First-principles data

- perovskite BaTiO3 with 4 Ca for Ba and 4 Hf for Ti in 8 formula units, one quasi-random cell, stress-free: r2SCAN+rVV10 (remark: not checked against measurements; the perovskite cell's tilts and polarity may come from its cation order) E_form from 0.5 perovskite-type BaTiO₃ and 0.5 perovskite-type CaHfO₃ 194.9 meV per formula unit